hydroxylated (0001) slab of wurtzite ZnO (bridging OH: 5.6 nm⁻²), surface Zn atom (bonded to 4 O; 1.2 Å below the adsorbate-free surface's top heavy atom; one of 3 alike) beside reacted AlMe2Cl (split into C2H6Al (on O) and Cl (on Zn)), adsorbed at an areal density of 0.92/nm² by PBEsol ΔSCF on r2SCAN+rVV10 geometries (remark: its lab check passed, but had no case like this; the slab has an unscreened polarization field; the slab's own field lowers the top's lines by roughly 0.2 eV against the substrate's; other products may be lower) → XPS chemical shift of Zn 2p3/2 from the substrate component 0.39 eV
clean surface of InGaZnO4 in the amorphous phase, surface Zn atom (bonded to H and 3 O; 1.6 Å below the adsorbate-free surface's top heavy atom) beside intact adsorbed SiH3(NiPr2), adsorbed at an areal density of 0.86/nm² by r2SCAN ΔSCF on r2SCAN+rVV10 geometries (remark: its lab check passed, but had no case like this; one small patch, and a learned potential made the glass; partly dissociated, with a bond stretched by over 18%; at best metastable, as a reacted form is lower; a bond of the surface opens) → XPS chemical shift of Zn 2p3/2 from the substrate component 0.10 eV, initial-state Zn 2p3/2 chemical shift referenced to the substrate signal 0.27 eV, Zn 2p3/2 final-state shift vs. the substrate line -0.17 eV